Calculated properties

Compound	System	Method	Remark	Result
wurtzite GaN	Fe–Li complex (Fe_Ga–Li_i), charge +1, spin 5/2, about Cs symmetry, nucleus: Ga with 4 N at 1.94 to 1.95 Å, 3.19 Å from the atom with the most spin, mean of 2 alike, the higher in isotropic coupling's size of 2 such	PBEsol on HSE06 geometries	the isotropic part lacks core polarization	Fermi contact term for ⁶⁹Ga 9.90 MHz; ⁶⁹Ga anisotropic hyperfine parameter b (A∥ = a + 2b) 1.23 MHz
reaction Ni(iPr-dad)2* → Ni(CH3CH(CH3)NCHCHNC(CH3)CH3)(iPr-dad)* + H* on Ni/Si-terminated NiSi(111) precovered with 0.6 iPr-dad per nm²	1.54 nm² cell, iPr-dad: 1,4-diisopropyl-1,4-diazabutadiene	harmonic transition-state theory on rev-vdW-DF2	this method missed its lab check on clean surfaces' barriers; the layer rearranges into a higher form than its reference, and a lower one may exist; may be too fast, as any rise to the separated fragments isn't counted	log₁₀ of the forward rate constant k_f (s⁻¹) at 200 °C 6.0; log₁₀ of the forward rate constant k_f (s⁻¹) at 300 °C 7.5; log₁₀ of the forward rate constant k_f (s⁻¹) at 400 °C 8.5
bare Pt(111)	ordered monolayer of the carboxylic acid C7H5F9O2 (R-COOH → RCOO* + ½ H2, R = 1H,1H,2H,2H-perfluorohexyl), 2.5 molecules per nm², 1 per cell	optB88-vdW on rev-vdW-DF2 geometries	not checked against measurements	monolayer formation energy per molecule from the uncoated substrate and the vapor (negative values favorable) -0.98 eV
amorphous In-Ga-Zn oxide (In:Ga:Zn = 3:2:1)	O atom (bonded to 2 In and 1 Ga; 3.04 Å from the defect) at an O vacancy holding one H (charge +1; as H on metal; the missing O was bonded to 1 Ga and 3 Zn; nearest metals Ga at 1.8 Å, Zn at 2.1 Å, Zn at 2.4 Å, Zn at 2.5 Å and In at 3.2 Å)	HSE06 on r2SCAN geometries	such values missed their lab check; a learned potential made the glass	¹⁷O quadrupolar coupling constant C_Q 5.30 MHz
Ru(0001) surface with a (2×2) overlayer of O in hcp hollows at 0.25 ML coverage	band of the symmetric C-H stretch of CH3 bonded to N (one mode per cell) at the reacting site after the step SiMe3(NMe2) → SiMe3* + NMe2*, 1.0 nm² supercell	r2SCAN+rVV10	such values missed their lab check in r2SCAN+rVV10; the product may have lower forms	ω_harm 2966 cm^-1; Morse estimate of the anharmonic vibrational wave number 2834 cm^-1; harmonic vibrational frequency upon H-to-D isotopic substitution 2128 cm^-1
amorphous indium gallium zinc oxide with an atomic ratio of In:Ga:Zn = 1:1:2	Ga atom (bonded to 4 O; 3.81 Å from the defect) at an O vacancy holding two H (charge +2; as one H on metal and a hydroxyl; the missing O was bonded to 1 Ga and 2 Zn; nearest metals Ga at 1.9 Å, Zn at 2.0 Å, Zn at 2.5 Å, Ga at 3.3 Å and Zn at 3.4 Å)	LAK on r2SCAN geometries	such values missed their lab check; a learned potential made the glass	⁷¹Ga quadrupolar coupling constant C_Q 10.0 MHz
amorphous indium gallium zinc oxide with an atomic ratio of In:Ga:Zn = 3:1:1	O atom (bonded to 2 In and 1 Zn; 3.98 Å from the defect) at an O vacancy with one H 2.2 Å away (charge -1; as H on metal; the missing O was bonded to 2 In and 1 Zn; the metals nearest to the vacant site are In at 1.6 Å, Zn at 1.7 Å, In at 2.4 Å, Ga at 3.3 Å and In at 3.5 Å)	HSE06 on r2SCAN geometries	such values missed their lab check; a learned potential made the glass; it may ionize in a larger cell; metals trap two of the electrons, and in HSE06 such forms are almost never as stable as charge +1	¹⁷O quadrupolar coupling constant C_Q 3.89 MHz
the gas-phase insertion Nb(CH3)3Cl2 + SiCl2 → Nb(SiCl2CH3)(CH3)2Cl2	-	ωB97M-V//ωB97X-D3(BJ)	this method missed its lab check on transition metals' reaction enthalpies	enthalpy of reaction at 298 K -169.1 kJ/mol; reaction Gibbs energy Δ_rG at 100 °C and 1 bar -106.7 kJ/mol; reaction Gibbs energy Δ_rG at 200 °C and 1 bar -89.6 kJ/mol; reaction Gibbs energy Δ_rG at 300 °C and 1 bar -72.7 kJ/mol; reaction Gibbs energy Δ_rG at 400 °C and 1 bar -55.9 kJ/mol